At the DFT-r2SCAN level, Y2CN2O2 (space group P-3m1, #164) (remark: without LO-TO splitting) shows a highest zone-center phonon of 2136 cm⁻¹.
At the PET-OMat-S (machine-learned potential) level, AlGa3InSb5 (space group R3m, #160) (-2% isotropic strain within the (0001) plane) (remark: without LO-TO splitting) shows a highest zone-center phonon of 315 cm⁻¹.
According to DFT-HSE06, BaZnGa (space group P-6m2) (remark: without LO-TO splitting) has a highest zone-center phonon of 163 cm⁻¹.
According to DFT-HSE06, Zr2WSi6 (space group C222) (remark: without LO-TO splitting) has a highest zone-center phonon of 414 cm⁻¹.
According to optPBE-vdW, ditantalum pentoxide (Ta2O5) (space group Pmmn, #59) (remark: without LO-TO splitting) has a highest zone-center phonon of 975 cm⁻¹.
At the DFT-r2SCAN level, InGa2Al2As5 (space group Imm2) (remark: without LO-TO splitting) shows a highest zone-center phonon of 384 cm⁻¹.
At the DFT-r2SCAN level, Li2BaCaSb2 (space group P-3m1) (remark: without LO-TO splitting) shows a highest zone-center phonon of 360 cm⁻¹.
According to DFT-HSE06, GaZn2La3 (space group P4/mmm, #123) (+1.5% isotropic strain within the (100) plane) (remark: without LO-TO splitting) has a highest zone-center phonon of 117 cm⁻¹.
According to DFT-PBEsol, CuPtCaSr (space group F-43m, #216) (remark: without LO-TO splitting) has a highest zone-center phonon of 184 cm⁻¹.
According to DFT-PBEsol, K2SrTa2O7 (space group I4/mmm) (remark: without LO-TO splitting) has a highest zone-center phonon of 794 cm⁻¹.
At the PET-MAD-S 1.6 (machine-learned potential) level, B27 titanium monosilicide (under biaxial strain of +1.6% in the (100) plane, other dimensions fixed) (remark: without LO-TO splitting) shows a highest zone-center phonon of 422 cm⁻¹.
According to GFN1-xTB (tight binding), Ga4As2BiP (space group I-4) (+1.6% biaxial strain in the (110) plane) (remark: without LO-TO splitting) has a highest zone-center phonon of 251 cm⁻¹.